At the r²SCAN-D4/SMD//B3LYP-D4 with no outer waters level, the aqueous conversion of [Sn(C6H6O7)(OH)2(H2O)2] (distorted octahedral, singlet, ligand bound by 1 alcohol O and 1 carboxyl O, protonated at carboxyl O ×2) to [Sn(C6H5O7)(OH)(H2O)2] (octahedral, singlet, ligand bound by 1 alcohol O and 2 carboxyl O, protonated at carboxyl O) (balanced by liquid water; ligand, in any protonation state: citrate) (remark: not checked against measurements) shows a standard Gibbs energy change at 25 °C of 2.8 kJ/mol.
At the transition-state theory on r²SCAN+rVV10 level, the etch step (*Ge)(*Si)(*SiCl)SiCl + HCl(g) → (*Ge)(*Si)SiCl2 + *SiHCl (HCl breaking the Si-Si dimer bond; Ge in place of one of the site's Si neighbours) on Si(100)-(2×1), with one Cl on each dimer atom (1.18 nm² cell) (remark: this method missed its lab check on barriers; a lower path may exist) shows a log10 of the rate of crossing the barrier in s⁻¹ (from the gas at 1 Torr, per free site, 25 °C) of -22.9, a log10 of the rate of crossing the barrier in s⁻¹ (from the gas at 1 Torr, per free site, 250 °C) of -12.0, a log10 of the rate of crossing the barrier in s⁻¹ (from the gas at 1 Torr, per free site, 600 °C) of -6.1 and a log10 of the rate constant of crossing the barrier in s⁻¹ (from the adsorbed state, 25 °C) of -16.8.
According to ωB97X-D3(BJ), gaseous CF3OCF3⁺ (doublet, cation of: bis(trifluoromethyl) ether) has a Hirshfeld charge on each F atom of 0.03 e, a Hirshfeld charge on each C atom of 0.36 e, a Hirshfeld charge on the O atom of 0.12 e, a lowest Hirshfeld spin population on one F atom of 0.00, a highest Hirshfeld spin population on one F atom of 0.04 and a Hirshfeld spin population on each C atom of 0.01.
At the HISS level, interstitial H in a-InGaZnO4 cooled at a rate of 270 K ps⁻¹ (168-atom model no. 8, E_F = E_CBM, chemical potential from ½H2) (remark: a learned potential made the glass; not checked against measurements) shows a formation energy at the most stable site (charge +1) of -0.57 eV and a formation energy at the most stable site (charge -1, counting only the hydride at -1) of 0.38 eV.
According to PBE0-D3(BJ), the gas-phase reaction Al(dmp)3 → Al(dmp)2 + dmp (dmp: 3-dimethylaminopropyl) (remark: not checked against measurements) has a bond dissociation enthalpy at 298 K of 315.7 kJ/mol and a reaction entropy at 298 K and 1 bar of 228 J/(mol K).
At the transition-state theory on r²SCAN+rVV10 level, tetrakis(dimethylamido)hafnium adsorbed on a full inhibitor layer of acetylacetone (enol) (bound by Hacac + OH* → C5H7O2* + H2O; 3.1 per nm²) on amorphous Ta2O5 with 4.7 OH/nm² (in-plane cell area 1.27 nm²) (remark: not checked against measurements; one patch of a glass that a learned potential made; the slab has a lower form; with estimated vibrations) shows a Arrhenius activation energy of molecular desorption (250 °C) of 0.74 eV, a log10 of the prefactor of molecular desorption in s⁻¹ (250 °C) of 19.1, a log10 of the rate constant of molecular desorption in s⁻¹ (150 °C) of 10.3 and a log10 of the rate constant of molecular desorption in s⁻¹ (250 °C) of 12.0.
According to rev-vdW-DF2//r²SCAN+rVV10, the reaction Mo(cht)(CO)3 → Mo(cht)(CO)2* + CO* (Mo(cht)(CO)3 = tricarbonyl(cycloheptatriene)molybdenum) on bare Pt(111) (1.07 nm² cell) (remark: not checked against measurements; its electronic state is in doubt) has a reaction energy (from the separated reactants to the adsorbed products, with the surface annealed) of -3.47 eV.
According to LAK on r²SCAN geometries, an In atom (neighbours O at 2.09, 2.12, 2.18, 2.19 and 2.26 Å; nearest metal Ga at 3.09 Å; 4.0 Å from the defect) at an O vacancy (charge +1; the missing O was bonded to 1 In, 2 Ga and 1 Zn; nearest metals Ga at 1.8 Å, Ga at 2.3 Å, In at 2.3 Å, Zn at 2.8 Å and Ga at 3.4 Å) in amorphous 2:3:1 indium-gallium-zinc oxide (remark: a learned potential made the glass; this form is never the stable one in HSE06) has a net s spin on the atom (in its PAW sphere) of 0.001 electrons, a net p spin on the atom (in its PAW sphere) of -0.001 electrons and a net d spin on the atom (in its PAW sphere) of 0.000 electrons.
At the ωB97M-V//ωB97X-D3(BJ) level, ReH2 → ReH + H (gas phase) (remark: not checked against measurements; a ground state's spin is unsure) shows a bond dissociation energy at 0 K of 2.48 eV.
At the LAK on r²SCAN geometries level, an In atom (bonded to 5 O and 1 H; to 5 O without the defect; 1.97 Å from the defect) at an O vacancy holding one H (charge +1; as H on metal; the missing O was bonded to 3 In and 1 Ga; nearest metals In at 2.0 Å, In at 2.2 Å, In at 2.3 Å, Ga at 2.9 Å and In at 3.7 Å) in amorphous In-Ga oxide (In:Ga = 3:1) (remark: such values missed their lab check, which had only other elements; a learned potential made the glass) shows a quadrupole coupling C_Q of ¹¹⁵In of 197 MHz.
According to r²SCAN+rVV10, orthorhombic HfO2 (space group Pbca, antipolar) (lattice-matched to the polar phase's (111) plane under +3% biaxial strain, in its own preferred orientation by energy) (remark: not checked against measurements) has a shortest edge of the pseudocubic cell of 5.070 Å, a middle edge of the pseudocubic cell of 5.104 Å and a longest edge of the pseudocubic cell of 5.286 Å.
According to r²SCAN, cobalt solute at the Σ3[1-10](111) symmetrical tilt grain boundary in body-centered cubic tungsten (solute coverage of one atom per 0.70 nm²) (remark: not checked against measurements) has a free-surface segregation energy from a substitutional site in bulk W (negative if bound) (solute at its most stable site on either fracture surface) of -1.32 eV.
At the r²SCAN + Boltzmann transport with a constant relaxation time level, LaIrP in I41md (r2SCAN structure) (remark: this method missed its lab check on Hall coefficients for a constant mean free path; a component's sign depends on the scattering that is assumed) shows an ordinary weak-field Hall coefficient at 295 K (negative if electron-like) (field along a) of 1.77 ×10⁻¹⁰ m³/C, an ordinary weak-field Hall coefficient at 295 K (negative if electron-like) (field along c) of -0.684 ×10⁻¹⁰ m³/C and an ordinary weak-field Hall coefficient at 295 K (negative if electron-like) (averaged over directions) of 0.951 ×10⁻¹⁰ m³/C.
According to rev-vdW-DF2, MoO2(NH)Br2* → MoO2Br2* + NH* on the Mo/N-terminated β-Mo2N(001) surface has a Mo-N distance in the transition state (breaking bond) of 3.76 Å, a magnitude of the transition state's imaginary frequency (rigid slab) of 98 cm-1, a net Bader charge on the adsorbate in the transition state of -1.90 e and a zero-point correction to the forward barrier of -0.05 eV.
At the r²SCAN level, an O atom (bonded to 1 In and 3 Zn; 3.77 Å from the defect) at an O vacancy (charge +2; the missing O was bonded to 3 In and 1 Zn; nearest metals In at 2.1 Å, Zn at 2.5 Å, In at 2.6 Å, In at 2.6 Å and In at 3.5 Å) in amorphous In-Zn-O with In:Zn = 1:1 (remark: such values missed their lab check; a learned potential made the glass; includes a lasting rearrangement of the glass) shows a quadrupole coupling C_Q of ¹⁷O of 5.41 MHz and a field-gradient asymmetry η of 0.28.
At the r²SCAN level, the Al-terminated θ-CuAl2(110) / 8.2 F atoms per nm² / Al2-terminated θ-CuAl2(110) junction (listed from the bottom up, close-packed rows parallel) (remark: this method missed its lab check; an idealized interface) shows a work of separation (at the weakest cut) of 0.70 J/m².